crystal, symmetry, case, theory, remark, result
Sr3Cu2Fe2O5S2, I4/mmm, ε_biax = -2% in the (001) plane, PBEsol, -, "density of states within about 0.4 eV of the Fermi level 0.341 states/eV per atom; spin polarisation near the Fermi level -32.41 %; largest spin moment on one atom 2.930 μB; energy relative to the unstrained cell 7.758 meV/atom; mean in-plane stress, positive in tension -4.708 GPa"
TaCu6Al5, Cmmm, "+2.4% (001) biaxial strain, out-of-plane dimension fixed", r2SCAN, -, "density of states within about 0.4 eV of the Fermi level 0.379 states/eV per atom; energy relative to the unstrained cell 12.95 meV/atom; mean in-plane stress, positive in tension 6.095 GPa"
RuW3Ni2Ag2Al8, Fmmm, -, r²SCAN+rVV10, -, density of states within about 0.4 eV of the Fermi level 0.416 states/eV per atom
SbIr7, Fm-3m, -, HSE06, -, density of states within about 0.4 eV of the Fermi level 0.527 states/eV per atom
GaNi3, R-3m, -, r2SCAN, -, density of states within about 0.4 eV of the Fermi level 0.733 states/eV per atom; spin polarisation near the Fermi level -43.01 %; largest spin moment on one atom 0.309 μB
La9Co2NiBi3, P-3m1, "uniaxial ε_[1-100] = +2.4%, ε_⊥ = 0", r2SCAN, "doubtful: the cells may differ in a second way, such as a distortion that only some of them made, so their differences needn't come from the stated change", density of states within about 0.4 eV of the Fermi level 0.892 states/eV per atom
AuSn, Immm, -, PBEsol, -, density of states within about 0.4 eV of the Fermi level 0.467 states/eV per atom
E-phase TiNiSi, -, -, OFR2, -, density of states within about 0.4 eV of the Fermi level 0.521 states/eV per atom